{"compound": "gaseous ReBr", "method": "ωB97M-V//PBE0-D3(BJ)", "remark": "a ground state's spin is unsure", "energy of the septet relative to the quintet [kJ/mol]": 4.1}